{"formula": "cubic barium yttrium oxide", "sg": "Fd-3m", "xc": "r²SCAN", "reciprocal of the direction-averaged inverse hole effective mass [m₀]": 1.434}
{"formula": "rock-salt cesium fluoride", "sg": "Fm-3m", "xc": "r2SCAN+SOC", "reciprocal of the direction-averaged inverse hole effective mass [m₀]": 1.892}
{"formula": "monoclinic Ba2CN2I2", "sg": "C2/m", "xc": "r²SCAN", "reciprocal of the direction-averaged inverse hole effective mass [m₀]": 1.305}
{"formula": "monoclinic CdAsO2Cl", "sg": "P2_1/m", "xc": "PBEsol", "reciprocal of the direction-averaged inverse hole effective mass [m₀]": 1.449, "GH [GPa]": 21.55, "E_VRH [GPa]": 57.45, "VRH Poisson's ratio": 0.333, "longitudinal wave velocity of the polycrystalline aggregate [km s⁻¹]": 4.113}
{"formula": "tetragonal Cs2SeI4", "sg": "I4/mmm", "xc": "LDA", "reciprocal of the direction-averaged inverse hole effective mass [m₀]": 3.159}
{"formula": "rhombohedral Y2Sc3N5", "sg": "R3m", "xc": "r²SCAN", "remark": "doubtful", "reciprocal of the direction-averaged inverse hole effective mass [m₀]": 1.785}
{"formula": "tetragonal NaLiCuPS4", "sg": "I-4", "xc": "HSEsol", "remark": "doubtful", "reciprocal of the direction-averaged inverse hole effective mass [m₀]": 1.482}
{"formula": "orthorhombic KGaS3", "sg": "Cmc2_1", "xc": "PBEsol", "remark": "doubtful", "reciprocal of the direction-averaged inverse hole effective mass [m₀]": 0.715}
{"formula": "cubic NaBaHgBi", "sg": "F-43m", "xc": "MN15-L", "reciprocal of the direction-averaged inverse hole effective mass [m₀]": 0.218}
{"formula": "tetragonal LiBrF4", "sg": "I-4", "xc": "PBEsol", "reciprocal of the direction-averaged inverse hole effective mass [m₀]": 5.241, "GH [GPa]": 4.24, "E_VRH [GPa]": 10.87, "C11 [GPa]": 26.62, "C12 [GPa]": -4.13}
{"formula": "tetragonal CaMgSe2", "sg": "P4/mmm", "xc": "LDA", "reciprocal of the direction-averaged inverse hole effective mass [m₀]": 0.306, "energy per atom referenced to the R-3m structure [meV atom⁻¹]": 39.29}
{"formula": "trigonal KBaBiI6", "sg": "P312", "xc": "WC", "reciprocal of the direction-averaged inverse hole effective mass [m₀]": 1.534, "GH [GPa]": 2.43, "E_VRH [GPa]": 6.70, "C11 [GPa]": 15.75, "C12 [GPa]": 11.26}
{"formula": "rhombohedral B3Al2P2Sb3", "sg": "R3m", "xc": "r²SCAN", "reciprocal of the direction-averaged inverse hole effective mass [m₀]": 0.278}
{"formula": "trigonal Hf3S4Se2", "sg": "P31m", "xc": "rVV10", "reciprocal of the direction-averaged inverse hole effective mass [m₀]": 0.634, "GH [GPa]": 24.31, "E_VRH [GPa]": 60.05, "C11 [GPa]": 128.2, "C12 [GPa]": 25.90, "C13 [GPa]": 10.82}
{"formula": "tetragonal CsBiF4", "sg": "P4/mmm", "xc": "M11-L", "reciprocal of the direction-averaged inverse hole effective mass [m₀]": 1.655}
{"formula": "monoclinic La4Te3SeS2", "sg": "Pm", "xc": "r2SCAN+D3(BJ)", "reciprocal of the direction-averaged inverse hole effective mass [m₀]": 1.670, "frequency of the highest optical mode at Γ in the computed cell [cm-1]": 214.2, "mixing energy relative to La2Te2S and La2Se2S in the R-3m structure [meV atom⁻¹]": 2.424}